Computed values

ordered Mg₀.₅Zn₀.₅O [Pmmn] by DFT (PBEsol) → formation energy from the elements -2.1 eV atom⁻¹
Zr₂TiS₃H₃Br₃ [Cm] by HSE06+D3 → highest Gamma-point phonon wavenumber of the calculated cell 1367 cm^-1, energy relative to the composition-weighted average of ZrSHBr and TiSHBr in their R3m forms 13.60 meV per atom
LuScAu₂O₆ [P2/m] by HISS → theoretical bandgap 2.6 eV
RbLaSnBr₆ [P312], +2% equibiaxial strain in (112̄0) by DFT (PBEsol) → strain energy Es 0.899 meV per atom, average in-plane normal stress (+ tensile, − compressive) 0.179 GPa
ordered Cd₀.₈Mg₀.₂S₀.₈Se₀.₂ [R3m], +2.4% equibiaxial strain in (112̄0) by DFT (PBEsol) (remark: doubtful) → static εr 10
VRu₂Si [P4/mmm] by r2SCAN meta-GGA → formation energy from the elements -0.6 eV atom⁻¹
CdSiAs₂ [P4̄m2] by vdW-DF2 → DOS near EF (about ±0.2 eV) 0.269 states/eV per atom, mean Fermi speed 3.101 10⁵ m/s, shear modulus (VRH average) 17.85 GPa, Young's modulus (Voigt–Reuss–Hill average) 47.14 GPa, elastic stiffness coefficient c11 61.04 GPa, elastic stiffness coefficient c12 34.30 GPa
Hg₃S₂Te [I4̄m2] by DFT (PBEsol) (remark: metallic, and in good metals electrons carry most of the heat; the lattice part leaves out scattering by electrons, so may be too high) → lowest zone-center optical phonon frequency (negative if imaginary) 17.27 cm^-1, mean phonon thermal conductivity κph at a temperature of 300 K 0.571 W/m-K, lattice contribution to the thermal conductivity normal to the c axis at 300 K 0.650 W/m-K, mean phonon thermal conductivity κph at 300 K, excluding phonon-isotope scattering 0.572 W/m-K
LiMgBO₃ [P1̄] by HSE06 hybrid DFT → theoretical bandgap 6.7 eV
ordered Cd₀.₅Zn₀.₅GeSb₂ [I4̄], fixed CdZnSn₂Sb₄ cell by DFT (PBEsol) → lowest zone-center optical phonon frequency (negative if imaginary) 47.57 cm^-1
VW₂N₃ [P6̄2c] by DFT-LDA → formation energy from the elements -1.0 eV atom⁻¹
HfWZr₂C₄ [Pmmm] by DFT (PBEsol) (remark: without LO-TO splitting) → highest optical phonon frequency at Γ 676 cm^-1
ZnTe [I4/m] by SevenNet-l3i5 (machine-learned potential) → formation energy from the elements -0.4 eV atom⁻¹ [observed: ZnTe (F-43m): formation enthalpy = -28.5 kcal/mol, or -0.618 eV/atom (298 K)]
AuNi3 [Pm-3m] by r2SCAN meta-GGA (remark: without LO-TO splitting) → highest optical phonon frequency at Γ 238 cm^-1
Ta₂TiC₃ [Immm] by SG4 → theoretical bandgap 0.0 eV
La2NiGaC [P4/mmm] by r²SCAN+rVV10 → DOS near EF (about ±0.2 eV) 0.797 states/eV per atom
ordered Mg₀.₂Cd₀.₈S₀.₄Te₀.₆ [R3m] by MACE-MPA-0 (machine-learned potential) → lowest zone-center optical phonon frequency (negative if imaginary) 21.18 cm^-1
ordered Cd₁.₅Hg₀.₅MnTe₃ [P3m1] by r2SCAN meta-GGA (remark: not the ground state) → magnetic moment per atom 0.8 μB/atom
Sr2CuZnO4 [P4/mmm] by r²SCAN+D4 → volume 16 Å3/atom
Zr₂InZn₆ [P6/mmm] by SG4 → volume 17 Å3/atom
ordered Ga₂Te₁.₅Se₁.₅ [P1] by DFT (PBEsol) (remark: doubtful) → static εr 14
anti-CdI2-type Ti₂O [P3̄m1], [11̄00] axis strained uniaxially by -2% by HSE06 hybrid DFT → theoretical bandgap 0.0 eV
Lu₃CuO₆ [P1̄], +3% strain along the [100] axis, no transverse cell relaxation by r2SCAN meta-GGA → theoretical minimum direct band gap 1.102 eV
SnBiTe₃ [R3̄] by r²SCAN+D3(BJ) → harmonic mean of the directional hole effective masses 0.413 m0